Simulation summary

Q: What does rSCAN give for Ti4In (Immm)?
A: The calculated band gap is 0.00 eV.

Q: What does PBEsol+D3(BJ) give for HgSnSe (Cmme)?
A: The calculated band gap is 0.00 eV.